First-principles data

Tl₂HgTe₂ (P2₁/c) | HSE | calculated least direct gap: 1.08 eV
LiInO₂ (Fd-3m) | r²SCAN | volume: 11 Å³ per atom
LaY₃Be₂O₈ (P-1) | r²SCAN | formation energy: -3.5 eV per atom
AlB2-type ZrB₂ | GGA-PBE | calculated band gap: 0.0 eV